Calculated properties

Crystal & Space group & System & Functional & Remark & Result \\
\hline
TiCoAl & I4mm & neutral Ti vacancy defect, 27-atom simulation cell & hybrid DFT (HSE06) & - & density of electronic states g(E) within roughly 0.4 eV on either side of the Fermi level 0.530 states/eV per atom \\
ordered Zr0.5Ti0.5Se2 & P2/m & Cl-on-Se substitution (next to 1 Ti and 2 Zr), substitution level 1/16 & rVV10 & - & density of electronic states g(E) within roughly 0.4 eV on either side of the Fermi level 0.406 states/eV per atom \\
Y8ZnAl2 & C2/m & - & DFT (r2SCAN) & - & density of electronic states g(E) within roughly 0.4 eV on either side of the Fermi level 0.962 states/eV per atom \\
Hf2Ta3VC6 & C2/m & - & SOGGA & - & density of electronic states g(E) within roughly 0.4 eV on either side of the Fermi level 0.327 states/eV per atom \\
TaWMo2N4 & P-3m1 & neutral interstitial H, 32-atom simulation cell & DFT (LDA) & - & density of electronic states g(E) within roughly 0.4 eV on either side of the Fermi level 0.360 states/eV per atom \\
Ni7PdAu6Al2 & C2 & - & DFT (PBEsol) & doubtful: the average over energy may be far from the value at the Fermi level itself, and can even change the other way & density of electronic states g(E) within roughly 0.4 eV on either side of the Fermi level 0.809 states/eV per atom \\
Y5NiPb3 & P63/mcm & - & hybrid DFT (HSE06) & - & density of electronic states g(E) within roughly 0.4 eV on either side of the Fermi level 0.524 states/eV per atom \\
W2Ag2CuAl3 & P4mm & - & GAM & - & density of electronic states g(E) within roughly 0.4 eV on either side of the Fermi level 0.624 states/eV per atom \\
Fe2Pt5Pd5 & C2/m & - & r2SCAN+rVV10 & - & density of electronic states g(E) within roughly 0.4 eV on either side of the Fermi level 0.786 states/eV per atom; DOS spin polarization near EF -17.01 %; largest atomic spin magnetic moment 3.558 μ_B \\
Zr2Si & I4/mcm & - & WC & - & density of electronic states g(E) within roughly 0.4 eV on either side of the Fermi level 0.614 states/eV per atom \\
Pd5Se & P-1 & - & DFT (PBEsol) & - & density of electronic states g(E) within roughly 0.4 eV on either side of the Fermi level 0.740 states/eV per atom; arithmetic mean of the Voigt and Reuss shear moduli 43.19 GPa; Hill-averaged Young's modulus 119.8 GPa; νH 0.387; longitudinal sound velocity vl (polycrystalline) 4.556 km/s; polycrystalline shear wave velocity 1.953 km/s \\
La2Ni3ZnSi4 & P-4m2 & neutral Si vacancy defect (site 3 of 3), 30-atom simulation cell & DFT (r2SCAN) & - & density of electronic states g(E) within roughly 0.4 eV on either side of the Fermi level 0.472 states/eV per atom \\